Calculated properties

DFT (r2SCAN) run on monoclinic ordered In0.5Al0.25Ga0.25Se (space group Pm) (remark: doubtful: it includes the strain energy of another functional's geometry) finished: mixing energy relative to InGaSe2 and InAlSe2 in the Pmn21 structure = 1.961 meV atom⁻¹
DFT (r2SCAN) run on tetragonal Hf4NbN4 (space group I4/m), neutral V_Nb center, 36-atom simulation cell finished: mean outward displacement of first-shell atoms from the defect site = 0.037 Å, maximum atomic displacement in the host lattice = 0.072 Å
SG4 run on Ta4MoVC6 (space group C2/m) finished: electronic density of states near the Fermi level (within about 0.4 eV) = 0.431 states/eV per atom
hybrid DFT (HSE06) run on orthorhombic Si4C3Ge (space group Pmc21), neutral V_Si center (next to 3 C), 32-atom simulation cell finished: calculated largest energy gap near the Fermi level = 0.820 eV, calculated energy separation between the highest filled and lowest empty states = 0.000 eV
DFT (r2SCAN) run on monoclinic La6SbBiAs4 (space group C2) (remark: doubtful: it includes the strain energy of another functional's geometry) finished: mixing energy relative to La6SbBi5 and La6SbAs5 in the C2/m structure = 18.32 meV atom⁻¹
r2SCAN+D3(BJ) run on AuLa₂LiO₂Te₂ (space group P-4m2), neutral antisite gold on the tellurium sublattice, 32 atoms per supercell (remark: doubtful) finished: total magnetic moment per cell = 0.333 μ_B, maximum site-projected spin moment = 0.027 μ_B
DFT (LDA) run on tetragonal Ge3Si2C (space group I-4m2) finished: volume = 17.3 Å³/atom
TASK run on orthorhombic Sr2PtH6 (space group Cmce), (110) surface, d_slab = 5.1 Å finished: electron affinity = 0.76 eV
DFT (LDA) run on trigonal CaMn2Bi2 (space group P-3m1), Ag_Mn center, site fraction 1/12 (remark: doubtful: the moment doesn't fit the electron count, so bands are partly filled on this k-mesh) finished: total magnetic moment per cell = 4.987 μ_B, maximum site-projected spin moment = 4.505 μ_B
DFT (LDA) run on monoclinic KNa2Ga3Te6 (space group C2/m) (remark: doubtful: it includes the strain energy of another functional's geometry) finished: E_f = -0.43 eV per atom
DFT (r2SCAN) run on cubic Be4FeSi (space group F-43m) finished: E_f = -0.16 eV per atom
DFT (r2SCAN) run on monoclinic MgHf2S4 (space group C2/m), (110) surface, d_slab = 10.2 Å finished: E_surf = 0.82 J/m²
r2SCAN+D3(BJ) run on In8Se7S (space group P3m1), neutral F interstitial, 48-atom cell, from the pure elements finished: energy of formation = -2.55 eV
HSE06+D3(BJ) run on orthorhombic SnTeS4 (space group Pmn21), 2D slab, 3-layer slab finished: valence band maximum below the vacuum level = 6.26 eV
DFT (r2SCAN) run on hexagonal YbAuIn (space group P-62m), (10-10) surface, d_slab = 13.5 Å finished: mean distance to the closest neighbouring atom = 2.908 Å, slab thickness between the outermost nuclei = 11.98 Å, shortest interatomic contact = 2.835 Å
r2SCAN+SOC run on tetragonal HfRh4Ga3 (space group P4/mmm), Zn_Ga center (site 2 of 3), site fraction 1/12 (remark: doubtful: it includes the strain energy of another functional's geometry) finished: substitution energy E_sub = 0.04 eV
MGGAC run on monoclinic TiSnSe4 (space group P2/c) finished: calculated energy gap = 0.67 eV
r2SCAN+rVV10 run on Rb2PdF3Br (space group Amm2), (110) surface, 3.6 Å film (remark: doubtful: the cells may differ in a second way, such as a distortion that only some of them made, so their differences needn't come from the stated change) finished: calculated lowest direct band-gap energy E_dir = 2.414 eV
vdW-DF2 run on rhombohedral Fe3Co2Ga3 (space group R3m), neutral Co_Fe center (next to 6 Co, 1 Fe and 7 Ga), pure-element reservoirs, 48-atom supercell (remark: doubtful: it includes the strain energy of another functional's geometry) finished: energy of formation = -0.43 eV
r2SCAN+rVV10 run on defect chalcopyrite CoGa2S4, In_Co center, doped with 20% indium finished: total magnetic moment per cell = 11 μ_B, maximum site-projected spin moment = 2.269 μ_B
DFT-PBEsol run on triclinic In4Al3AsSb6 (space group P1), neutral As_In center (site 3 of 4), 28-atom simulation cell finished: calculated energy separation between the highest filled and lowest empty states = 0.166 eV
PBEsol+DMFT run on tetragonal Pt2CuAl (space group P4/mmm), Mn_Cu center, site fraction 1/8 finished: largest persistent d-electron local moment in the paramagnet = 3.742 μ_B, largest instantaneous d-shell magnetic moment = 3.871 μ_B
PET-OMat-S (machine-learned potential) run on tetragonal Sr2Ti2Bi2OF2 (space group I4/mmm) finished: volume = 21.0 Å³/atom
SevenNet-l3i5 (machine-learned potential) run on tetragonal PrPd2Si2 (space group I4/mmm), (100) surface, d_slab = 4.1 Å (remark: not the ground state) finished: E_surf = 1.10 J/m²